Simulation summary

1. vacancy-compensated K-doped ZrO2 (monoclinic, P21/c) with 6.25% K on cation sites and 4.69% vacancies on O sites, fully relaxed, single Zr30K2O61 SQS: LDA (remark: not checked against measurements) mean optical permittivity 5.12
2. Si0.5Ge0.5(100)-(2×1), with one H on each dimer atom, then modified (H replaced by F: 6.5 per nm²), recoil ejection of SiF3 from the surface, SiF3 recoiling as a unit along the outward normal, bound to the surface by 1 Si–Ge bond, its Si initially 0.98 Å below the uppermost atom, 1.22 nm² supercell at 0 K: r²SCAN molecular dynamics (remark: not checked against measurements) outward kinetic energy left to the SiF3 once it has escaped (estimated after a recoil of 3.594 eV) 0.01 eV, outward kinetic energy left to the SiF3 once it has escaped (estimated after a recoil of 3.792 eV) 0.22 eV, outward kinetic energy left to the SiF3 once it has escaped (estimated after a recoil of 4.259 eV) 0.74 eV
3. H2S adsorbed on bare TiN(111), ending in Ti, coverage 1.08 per nm², intact: RPBE (remark: the same calculation in r2SCAN+rVV10 missed its lab check; the slab's magnetism is unchecked; at best metastable, as a reacted form is lower in r2SCAN+rVV10) adsorption energy (negative if bound) -0.85 eV
4. a 2-atom Ag cluster on Si(111), with one CH3 on each top Si atom, unreacted with the surface: PBEsol (remark: the same calculation in r2SCAN+rVV10 missed its lab check; may include a change of the surface itself; the flat form may be barely stable, or a saddle) energy of the heaped or upright form less the flat-lying form -0.20 eV
5. aqueous cleavage of the Si-O bond of SiF3-OSi(CH3)3 (a cluster model of a silylated oxide or low-k film) by HF with H3O⁺, 3 more waters included explicitly, 1 mol dm⁻³ etchant with its components already associated, proceeds associatively: PBE0-D3(BJ)/SMD//B3LYP-D4 (remark: this method missed its lab check) Gibbs energy barrier at 25 °C (largest rise from the reactants or any minimum reached first) 59.9 kJ/mol, log10 of the Eyring rate per bond in s⁻¹ (25 °C, 1 mol/L of preassociated etchant) 2.3
6. L12 TaRh3, crystal structure from r2SCAN: PBEsol ballistic conductance per area (across the (001) plane) 0.779 ×10¹⁵ S/m², ballistic conductance per area (across the (110) plane) 0.753 ×10¹⁵ S/m², ballistic conductance per area (across the (111) plane) 0.765 ×10¹⁵ S/m²
7. one P-for-Si substitution 4.5 Å deep in IrSi(011) with Si termination, axis convention b < a < c: r²SCAN+rVV10 on rescaled rev-vdW-DF2 geometries (remark: the same calculation in rev-vdW-DF2 missed its lab check on pure metals) substitution energy (P taken from gaseous PH3 minus 3/2 H2, Si returned to solid Si) 0.17 eV
8. Ia-3 phase of In2O3 with tantalum incorporated at 3.12% of its indium sites (9.5×10²⁰ dopants per cm³), dopants: neutral and periodic, site neighbors: 6 O, lattice: undoped r2SCAN, site symmetry: 2, SOC: off: LAK on r²SCAN geometries (remark: the same calculation in HSE06 missed its lab check; another form is close in energy, and other methods may prefer it) rise of the absorption edge (undoped host with as many electrons in rigid bands) 1.680 eV, optical effective mass (undoped host with as many electrons in rigid bands) 0.463 m_e, unscreened plasma energy (undoped host with as many electrons in rigid bands) 2.39 eV
9. Ni at the Σ5 (210)[001] symmetric tilt grain boundary in bcc Mo, one solute atom per 0.89 nm²: PBEsol (remark: only its sign in r2SCAN was checked against measurements) Rice-Wang change in the work of separation per solute atom (negative if embrittling) (solute at its most stable site on either fracture surface) -0.30 eV
10. SiO2(101) (α-cristobalite, 4.9 single silanols/nm²), band of the O-H stretch of OH bonded to Si (3 modes per cell) at the reacting site before the step O-H* + HfBr4 → O-HfBr3* + HBr, 1.6 nm² per periodic cell: rev-vdW-DF2 (remark: such values missed their lab check in r2SCAN+rVV10) harmonic wavenumber (intensity-weighted mean) 3622 cm-1
11. gaseous GeMe3(dmae), name: (2-dimethylaminoethoxy)trimethylgermane: ωB97X-D3(BJ) zero-point energy 6.968 eV
12. reaction Ti(N(CH3)2)* → Ti(CH3NCH2)* + H* on Al-terminated γ-TiAl(110): harmonic transition-state theory on optB88-vdW//rev-vdW-DF2 (remark: the same calculation in rev-vdW-DF2 missed its lab check on barriers; the barrier may be too low, as DFT didn't follow the whole path) log10 of the forward rate constant in s⁻¹ (200 °C) 7.7, log10 of the forward rate constant in s⁻¹ (300 °C) 8.6, log10 of the forward rate constant in s⁻¹ (400 °C) 9.2, log10 of the backward rate constant in s⁻¹ (300 °C, per site at unit coverages) 5.0
13. the gas-phase reaction ZrF4(thf) → ZrF4 + THF, thf: tetrahydrofuran: ωB97M(2)//PBE0-D3(BJ) (remark: not checked against measurements) bond dissociation enthalpy at 298 K 94.9 kJ/mol
14. gas-phase abstraction Si(CH3)3(N(CH3)2) + H → Si(CH2)(CH3)2(N(CH3)2) + H2: r²SCAN-D4//ωB97X-D3(BJ) (remark: the same calculation in ωB97M-V missed its lab check on activation energies) activation enthalpy at 298 K (from separated reactants, doublet path) 4.6 kJ/mol
15. reactant complex of the gas-phase abstraction Al(CH3CH(CH3)O)(CH3)2 + CH3 → Al(CH3CH(CH3)O)(CH2)(CH3) + CH4, doublet state: ωB97X-D3(BJ) entropy at 298 K and 1 bar relative to the separated reactants -135.3 J/(mol K), Al-C distance (additional bond between the two reactants) 2.47 Å, Al-C Mayer bond order (additional bond between the two reactants) 0.37, total Hirshfeld charge on the first reactant's atoms -0.16 e, net spin population on the first reactant's atoms 0.19
16. F-adsorbed Ge(100) (θ = 7.8 F/nm², clean starting surface: p(2×2), buckled dimers), 1.28 nm² slab cell: RPBE//r²SCAN+rVV10 (remark: a rebuilt layer, which a real surface needn't reach; r2SCAN+rVV10 missed its lab check on level shifts) shift of the vacuum level from the unmodified surface (against the potential deep in the slab) 1.90 eV
17. Ni3Sn (No. 59), with b the longer of the a and b axes: r²SCAN with spin–orbit coupling + Boltzmann transport (remark: the same calculation in r2SCAN missed its lab check) phonon-limited resistivity at 373 K (along a) 9.25 μΩ cm, phonon-limited resistivity at 373 K (along b) 12.5 μΩ cm, phonon-limited resistivity at 373 K (along c) 9.96 μΩ cm, phonon-limited resistivity at 373 K (averaged over directions) 10.4 μΩ cm
18. AlN(0001) with 75% of the surface Al atoms bearing NH2 and 25% bearing NH3, reaction N-H* + MoO2Br2 → N-MoO2Br* + HBr, at a gas pressure of 10 Pa, in a 1.00 nm² simulation cell: transition-state theory on r²SCAN+rVV10 (remark: not checked against measurements; the adsorbed by-product has given its proton to another atom; the polar slab has an unscreened field) Arrhenius activation energy of desorption of the gaseous product (250 °C) 0.53 eV, log10 of the prefactor of desorption of the gaseous product in s⁻¹ (250 °C) 15.9, log10 of the rate constant of desorption of the gaseous product in s⁻¹ (250 °C) 10.8
19. gas-phase reaction cyclo[C(CH2CH3)CH2CH2CH2CH] → cyclo[C(CH2)CH2CH2CH2CH] + CH3: r²SCAN+rVV10//PBE0-D3(BJ) reaction enthalpy at 298 K 273.8 kJ/mol
20. polar orthorhombic (Pca21) HfO2 with Ta on 3.12% of the cation sites and N on 1.56% of the anion sites, stress-free, single Hf31TaO63N special quasirandom structure, collective polarization reversal through the Pbcm intermediate with oxygen crossing the cation planes: r²SCAN+rVV10 volume per cation site (at the transition state) 32.27 Å³, computed band gap (at the transition state) 4.18 eV
21. amorphous HfO2 with 6.7×10¹⁴ OH/cm², reaction Hf(NMe2)4 → HfC8H24N4(H)* (in which the surface's O-H bond parts, with what it took from the surface in brackets; Hf(NMe2)4 = tetrakis(dimethylamido)hafnium) at a full inhibitor layer of acetylacetone (enol) (bound by Hacac + OH* → C5H7O2* + H2O; 3.3 per nm²), in-plane cell area 1.19 nm²: r²SCAN+rVV10 (remark: one patch of a glass that a learned potential made) reacting N-H distance at the transition state 1.48 Å, reacting O-H distance at the transition state 1.12 Å
22. dissociative attachment process e + LuBr3 → Br + LuBr2⁻ in the gas phase: B2GP-PLYP-D3(BJ)//ωB97X-D3(BJ) (remark: not checked against measurements) thermochemical threshold energy at 0 K 2.73 eV
23. glassy InGaZnO4, Zn atom (bonded to 4 O; 3.31 Å from the defect) at an O vacancy (charge 0; the missing O was bonded to 2 In, 1 Ga and 1 Zn; nearest metals In at 2.1 Å, Zn at 2.2 Å, In at 2.3 Å, Ga at 2.4 Å and Zn at 3.3 Å): r2SCAN (remark: not checked against measurements; a learned potential made the glass; with the core hole its sign may differ) initial-state Zn 1s binding-energy shift (relative to its element's mean in the defect-free film) 0.13 eV, initial-state Zn 1s binding-energy shift (relative to the same atom without the defect) 0.21 eV
24. single Rh atom adsorbed on Ru(10-10): PBEsol (remark: the same calculation in r2SCAN+rVV10 missed its lab check on metal adatoms) adsorption energy from the free atom (negative if bound) -6.484 eV